Calculated properties

crystal; space group; functional; result
PdPt2Bi2; R-3m; r²SCAN; "nearest neighbours (Pt–Bi) 2.74 Å; nearest neighbours (Pd–Pt) 2.84 Å"
La2Ir3In5 intermetallic; Cmc2_1; r²SCAN; "nearest neighbours (Ir–In) 2.75 Å; nearest neighbours (La–Ir) 2.79 Å"
HfMnAu4 intermetallic; P4/mmm; r²SCAN; "nearest neighbours (Au–Au) 2.79 Å; nearest neighbours (Mn–Au) 2.83 Å; nearest neighbours (Hf–Au) 2.87 Å"
titanium indium oxide (Ti6In2O); C2/m; r²SCAN; "nearest neighbours (Ti–O) 2.10 Å; nearest neighbours (Ti–In) 2.92 Å"
Y6RuIn2 intermetallic; Pmm2; r²SCAN; "nearest neighbours (Y–Ru) 2.77 Å; nearest neighbours (Y–In) 3.27 Å"
potassium silver gold phosphide (K4AgAuP2); C2/m; r2SCAN+rVV10; "nearest neighbours (Au–P) 2.41 Å; nearest neighbours (Ag–P) 2.44 Å; nearest neighbours (K–P) 3.30 Å"
barium palladium fluoride (BaPd2F11); I4/mcm; r²SCAN; "nearest neighbours (Pd–F) 1.83 Å; nearest neighbours (Ba–F) 2.67 Å"
antifluorite potassium hexabromorhenate(IV); -; r2SCAN+rVV10; "nearest neighbours (Re–Br) 2.51 Å; nearest neighbours (K–Br) 3.64 Å"